Calculated properties

At the DFT (r2SCAN) level, olivine-type Mg₂SiSe₄ shows an average LO phonon energy of 37 meV.